First-principles data

## Sm<sub>6</sub>MoO<sub>12</sub> [#148]
HSE06 results
crystallographic density D<sub>x</sub>: 7.21 g/cm^3
formation energy with respect to competing phases: 13 meV per atom

## Y<sub>6</sub>RhSe<sub>5</sub> [#12]
r2SCAN results
remark: the magnetic order is undecided
maximum magnetic moment on an individual atom: 0.04 μB
magnetisation μ<sub>0M</sub>: 0.02 T
magnitude of the spin polarisation P at the Fermi energy: 35 %

## In8Ga3N11 [Cmc21]
r2SCAN results
crystallographic density D<sub>x</sub>: 6.77 g/cm^3
formation energy with respect to competing phases: 16 meV per atom
atomisation energy per atom: 3.89 eV per atom

## nickel monotelluride [#129]
PBEsol results
crystallographic density D<sub>x</sub>: 7.88 g/cm^3
formation energy with respect to competing phases: 44 meV per atom
electronic density of states at the Fermi level N(E<sub>F</sub>): 0.80 per eV per atom
expt.: NiTe (NiAs type, P63/mmc): density 8.08 g/cm³ (powder, pycnometry)

## Hf<sub>2</sub>Tl<sub>2</sub>N [#164]
r2SCAN results
crystallographic density D<sub>x</sub>: 13.58 g/cm^3
atomisation energy per atom: 4.95 eV per atom
electronic density of states at the Fermi level N(E<sub>F</sub>): 0.646 per eV per atom

## (010) indium orthovanadate surface [#63]
r²SCAN+rVV10 results
surface energy per unit area: 1.0 J m⁻²

## AgCu2TaTe4 [P-42m], interstitial H
the study of a defect (r²SCAN, against HSE06's band edges) results
mid-gap defect formation energy in the most favourable chemical-potential limit: 1.90 eV

## (110) CsPb<sub>26</sub>HSe<sub>26</sub> surface [#225]
r2SCAN results
surface energy per unit area: 0.3 J m⁻²